Compound	Space group	Case	Functional	Result
CdHgZnS3	P3m1	-3.6% biaxial strain in the (0001) plane	GW (G₀W₀@PBE)	calculated minimum direct band gap 0.931 eV
BiLiOS	P4/nmm	-	LDA	incompressibility 79 GPa